| Crystal | Space group | Method | Shear elastic modulus [GPa] | Young modulus [GPa] |
|---|---|---|---|---|
| AcNaS2 | R-3m | r2SCAN+rVV10 | 24 | 59 |